Simulation summary

chalcopyrite-type CuN$_{2}$P, +1.6% (100) biaxial strain
functional: DFT-PBEsol
atomic volume: 9.7 A^3/atom

As$_{2}$LaPd$_{2}$Sr (Imm2, #44)
functional: DFT (r2SCAN)
atomic volume: 23.0 A^3/atom

SbN9 (R-3), at 0.5 GPa
functional: HSE06+D3
atomic volume: 14.5 A^3/atom

Cl$_{5}$Cs$_{2}$OTa (I4mm, #107)
functional: DFT (r2SCAN)
atomic volume: 30.3 A^3/atom